Formula  Case  Theory  Remark  Activation energy Ea [eV]  Reverse activation barrier Ea,r with respect to the adsorbed products [eV]
Si(100)-(2×1), with one OH and one H on each dimer, and every OH on the same side of the row  reaction O-H* + O-InMe2* → (O)2InMe* + CH4 (later ligand exchange; following O-H* + InMe3 → O-InMe2* + CH4; the grafted In is bonded to one O and one OH of the surface), 1.18 nm² cell  HSE06-D3(BJ)//r2SCAN+rVV10 with a ωB97M-V cluster correction  r2SCAN+rVV10 missed its lab check on barriers  1.28  1.42